DFT results

Formula; Symmetry; System; Method; Result
Co3Pt5; Cmmm; (221) face; r2SCAN; "H2O adsorption energy using the regularized-restored SCAN (r²SCAN) functional -0.58 eV; NH3 adsorption energy using the regularized-restored SCAN (r²SCAN) functional -0.94 eV; H2O adsorption energy minus NH3 adsorption energy with the r2SCAN meta-GGA functional 0.36 eV"
ordered NiGe0.75Si0.25; P2_1/m; (012) face; r2SCAN; "H2O adsorption energy using the regularized-restored SCAN (r²SCAN) functional -0.53 eV; NH3 adsorption energy using the regularized-restored SCAN (r²SCAN) functional -1.11 eV; H2O adsorption energy minus NH3 adsorption energy with the r2SCAN meta-GGA functional 0.58 eV"
Co24OsPt23; Cmmm; (311) face; r2SCAN; "H2O adsorption energy using the regularized-restored SCAN (r²SCAN) functional -0.58 eV; NH3 adsorption energy using the regularized-restored SCAN (r²SCAN) functional -1.19 eV; H2O adsorption energy minus NH3 adsorption energy with the r2SCAN meta-GGA functional 0.61 eV"
IrCu3; Pmmn; (014) face, slab: large; r2SCAN; "H2O adsorption energy using the regularized-restored SCAN (r²SCAN) functional -0.50 eV; NH3 adsorption energy using the regularized-restored SCAN (r²SCAN) functional -1.06 eV; H2O adsorption energy minus NH3 adsorption energy with the r2SCAN meta-GGA functional 0.56 eV"
ordered NiGe0.125Si0.875; P-1; -; r2SCAN; "H2O adsorption energy using the regularized-restored SCAN (r²SCAN) functional -0.62 eV; NH3 adsorption energy using the regularized-restored SCAN (r²SCAN) functional -1.04 eV; H2O adsorption energy minus NH3 adsorption energy with the r2SCAN meta-GGA functional 0.42 eV"
Na3Ti14N18; P-31m; (0001) face; r2SCAN; H2O adsorption energy using the regularized-restored SCAN (r²SCAN) functional -0.99 eV
MnCr2O4; Fd-3m; (100) face; r2SCAN; H2O adsorption energy using the regularized-restored SCAN (r²SCAN) functional -0.89 eV
WB; Pnma; (001) face, slab: large; r2SCAN; H2O adsorption energy using the regularized-restored SCAN (r²SCAN) functional -0.96 eV
Ag2Al; Cmcm; (010) face, slab: large; r2SCAN; "H2O adsorption energy using the regularized-restored SCAN (r²SCAN) functional -0.57 eV; NH3 adsorption energy using the regularized-restored SCAN (r²SCAN) functional -0.94 eV; H2O adsorption energy minus NH3 adsorption energy with the r2SCAN meta-GGA functional 0.37 eV"
Ni15Ir8B6; Fm-3m; (111) face, slab: large; r2SCAN; H2O adsorption energy using the regularized-restored SCAN (r²SCAN) functional -0.77 eV
Pd2Pt2Cu; P-3m1; (0001) face, slab: large; r2SCAN; H2O adsorption energy using the regularized-restored SCAN (r²SCAN) functional -0.35 eV
Ru7IrO16; Immm; (010) surface; r2SCAN; "H2O adsorption energy using the regularized-restored SCAN (r²SCAN) functional -1.27 eV; NH3 adsorption energy using the regularized-restored SCAN (r²SCAN) functional -1.76 eV; H2O adsorption energy minus NH3 adsorption energy with the r2SCAN meta-GGA functional 0.48 eV"
MoIrPt2; C2/m; (001) surface, slab: large; r2SCAN; "H2O adsorption energy using the regularized-restored SCAN (r²SCAN) functional -0.55 eV; NH3 adsorption energy using the regularized-restored SCAN (r²SCAN) functional -1.21 eV; H2O adsorption energy minus NH3 adsorption energy with the r2SCAN meta-GGA functional 0.66 eV"
MoAg55Al8; P4/mmm; (201) face, slab: large; r2SCAN; "H2O adsorption energy using the regularized-restored SCAN (r²SCAN) functional -0.55 eV; NH3 adsorption energy using the regularized-restored SCAN (r²SCAN) functional -0.99 eV; H2O adsorption energy minus NH3 adsorption energy with the r2SCAN meta-GGA functional 0.44 eV"
NaO2; Pnma; (011) surface; r2SCAN; H2O adsorption energy using the regularized-restored SCAN (r²SCAN) functional -0.55 eV
MgNiPt5Au3; C2/m; (001) surface, slab: large; r2SCAN; H2O adsorption energy using the regularized-restored SCAN (r²SCAN) functional -0.25 eV
CuBe; Pm-3m; (110) surface, slab: large; r2SCAN; H2O adsorption energy using the regularized-restored SCAN (r²SCAN) functional -0.53 eV
PbFCl-type DyOCl; -; (001) face; r2SCAN; H2O adsorption energy using the regularized-restored SCAN (r²SCAN) functional -0.60 eV
Co5Ir2Pd8; P-1; (212) face, slab: large; r2SCAN; "H2O adsorption energy using the regularized-restored SCAN (r²SCAN) functional -0.54 eV; NH3 adsorption energy using the regularized-restored SCAN (r²SCAN) functional -1.14 eV; H2O adsorption energy minus NH3 adsorption energy with the r2SCAN meta-GGA functional 0.61 eV"
W2Si; P4/mmm; (001) face, slab: large; r2SCAN; "H2O adsorption energy using the regularized-restored SCAN (r²SCAN) functional -0.53 eV; NH3 adsorption energy using the regularized-restored SCAN (r²SCAN) functional -1.02 eV; H2O adsorption energy minus NH3 adsorption energy with the r2SCAN meta-GGA functional 0.49 eV"
RuIr2B2; P6_3/mmc; (0001) face, slab: large; r2SCAN; "H2O adsorption energy using the regularized-restored SCAN (r²SCAN) functional -0.79 eV; NH3 adsorption energy using the regularized-restored SCAN (r²SCAN) functional -1.44 eV"
Ni3PdB2; Fmm2; (131) face, slab: large; r2SCAN; "H2O adsorption energy using the regularized-restored SCAN (r²SCAN) functional -0.57 eV; NH3 adsorption energy using the regularized-restored SCAN (r²SCAN) functional -1.03 eV; H2O adsorption energy minus NH3 adsorption energy with the r2SCAN meta-GGA functional 0.45 eV"
Rh6ZnAl5; Immm; (001) face; r2SCAN; H2O adsorption energy using the regularized-restored SCAN (r²SCAN) functional -0.42 eV
Co2IrB; Pnma; (110) face, slab: large; r2SCAN; "H2O adsorption energy using the regularized-restored SCAN (r²SCAN) functional -0.82 eV; NH3 adsorption energy using the regularized-restored SCAN (r²SCAN) functional -1.19 eV; H2O adsorption energy minus NH3 adsorption energy with the r2SCAN meta-GGA functional 0.37 eV"
Ti2Cu2P3; R-3m; (0001) surface, slab: large; r2SCAN; H2O adsorption energy using the regularized-restored SCAN (r²SCAN) functional -0.43 eV
Ir3O7; P4_2/mnm; (001) face; r2SCAN; "H2O adsorption energy using the regularized-restored SCAN (r²SCAN) functional -0.21 eV; NH3 adsorption energy using the regularized-restored SCAN (r²SCAN) functional -0.31 eV; H2O adsorption energy minus NH3 adsorption energy with the r2SCAN meta-GGA functional 0.10 eV"
CuPt2O3; P2/m; (001) face, slab: large; r2SCAN; "H2O adsorption energy using the regularized-restored SCAN (r²SCAN) functional -0.93 eV; NH3 adsorption energy using the regularized-restored SCAN (r²SCAN) functional -1.36 eV; H2O adsorption energy minus NH3 adsorption energy with the r2SCAN meta-GGA functional 0.44 eV"
Ni3Pt7B; Cmcm; (001) face, slab: large; r2SCAN; H2O adsorption energy using the regularized-restored SCAN (r²SCAN) functional -0.51 eV
Cu6PtO8; Pmmm; (010) face, slab: large; r2SCAN; "H2O adsorption energy using the regularized-restored SCAN (r²SCAN) functional -0.97 eV; NH3 adsorption energy using the regularized-restored SCAN (r²SCAN) functional -1.49 eV; H2O adsorption energy minus NH3 adsorption energy with the r2SCAN meta-GGA functional 0.52 eV"
LaCo2B2; I4/mmm; (100) face, slab: large; r2SCAN; "H2O adsorption energy using the regularized-restored SCAN (r²SCAN) functional -1.00 eV; NH3 adsorption energy using the regularized-restored SCAN (r²SCAN) functional -0.93 eV; H2O adsorption energy minus NH3 adsorption energy with the r2SCAN meta-GGA functional -0.080 eV"
Mg2Ni9O13; Cm; (001) face; r2SCAN; "H2O adsorption energy using the regularized-restored SCAN (r²SCAN) functional -1.09 eV; NH3 adsorption energy using the regularized-restored SCAN (r²SCAN) functional -1.41 eV; H2O adsorption energy minus NH3 adsorption energy with the r2SCAN meta-GGA functional 0.32 eV"
Mo4Ga2C3; P-6m2; (0001) surface, slab: large; r2SCAN; "H2O adsorption energy using the regularized-restored SCAN (r²SCAN) functional -0.55 eV; NH3 adsorption energy using the regularized-restored SCAN (r²SCAN) functional -0.91 eV; H2O adsorption energy minus NH3 adsorption energy with the r2SCAN meta-GGA functional 0.37 eV"